Calculated properties

Formula	Case	Theory	Remark	s contribution to the local spin moment in the PAW sphere [electrons]	p-orbital spin population in the atom's PAW sphere [electrons]	d spin density integrated over the atom's PAW sphere [electrons]
InGaZnO₄ in the amorphous phase	In atom (neighbours O at 2.14, 2.17, 2.18, 2.18, 2.19 and 2.29 Å; nearest metal In at 3.22 Å; 3.72 Å from the defect) at interstitial H (charge 0; as H on metal; nearest metals Zn at 1.9 Å, In at 2.7 Å, Ga at 2.9 Å, Ga at 3.2 Å and In at 3.2 Å)	LAK on r²SCAN geometries	a learned potential made the glass; the structure isn't a minimum in HSE06; this form is never the stable one in HSE06	-0.001	-0.001	0.001